Experimentally, Ga0.8Al0.2Sb (alloy, F-43m) has a band gap of 0.94 eV (300 K, cast ingot, p-type 8.6e17 to 2.8e18 cm-3, optical). We ran r2SCAN+D3(BJ) on ordered Ga₀.₈Al₀.₂Sb [Imm2] and found that its calculated smallest direct gap is 0.796 eV.

When Cs2AgRhCl6 [Fm-3m] is calculated with HSE06, the calculated smallest direct gap is 2.132 eV.

When Cs2NaInH6 [Fm-3m] (at 4.5 GPa) is calculated with HSE06, the calculated smallest direct gap is 3.006 eV.

When MgBe7S5Se3 [P3m1] is calculated with HSE06, the calculated smallest direct gap is 4.436 eV and the hole mass (harmonic mean over directions) is 0.551 m_e.